Calculated properties

Crystal, Symmetry, Case, Method, Remark, e²qQ/h (⁹¹Zr) [MHz], Quadrupolar asymmetry parameter ηQ, Integrated spin magnetization in the atom's Voronoi volume [electrons], s contribution to the site's PAW-sphere spin magnetisation [electrons], l = 1 component of the spin population in the atom's PAW sphere [electrons], d-orbital spin population in the atom's PAW sphere [electrons]
monoclinic ZrO2, P21/c, "Mg on Zr's site next to Ti on Zr's site, charge -1, spin 1/2, about C1 symmetry, nucleus: Zr with 7 O at 2.06 to 2.26 Å, 2.26 Å from the atom with the most spin", HSE06, this charge is never the stable one, -31.9, 0.41, -0.013, -0.002, -0.001, -0.010